Crystal & Space group & Functional & Result \\
\hline
hexagonal MnSb & - & GGA-PBEsol & current weighted mean free path at 300 K 7.4 nm; currents spin polarisation towards the majority 53 % \\
GaGeMn & P4/nmm & GGA-PBEsol & current weighted mean free path at 300 K 2.1 nm; size of the currents spin polarisation 0.0 % \\
NiPt & R-3m & GGA-PBEsol & current weighted mean free path at 300 K 26 nm; currents spin polarisation towards the majority 58 % \\
Co2FeAl & Fm-3m & GGA-PBEsol & current weighted mean free path at 300 K 26 nm; currents spin polarisation towards the majority 70 % \\
FeNiPt4 & Cmmm & GGA-PBEsol & current weighted mean free path at 300 K 31 nm; currents spin polarisation towards the majority 71 % \\
AlFe2 & P-3m1 & GGA-PBEsol & current weighted mean free path at 300 K 15 nm; currents spin polarisation towards the majority 66 % \\
Fe3Sn4 & C2/m & GGA-PBEsol & current weighted mean free path at 300 K 3.3 nm; size of the currents spin polarisation 0.0 % \\
CoGeMn & P3m1 & GGA-PBEsol & current weighted mean free path at 300 K 3.7 nm; size of the currents spin polarisation 0.0 % \\
TmFe4B & P6/mmm & GGA-PBEsol & current weighted mean free path at 300 K 6.0 nm; currents spin polarisation towards the majority 70 % \\
Al8Cr4La & I4/mmm & GGA-PBEsol & current weighted mean free path at 300 K 4.0 nm; size of the currents spin polarisation 0.0 % \\
L12 FeNi3 & - & GGA-PBEsol & current weighted mean free path at 300 K 66 nm; currents spin polarisation towards the majority 92 % \\
hexagonal MnPtGa & P63/mmc & GGA-PBEsol & current weighted mean free path at 300 K 10 nm; currents spin polarisation towards the majority 47 % \\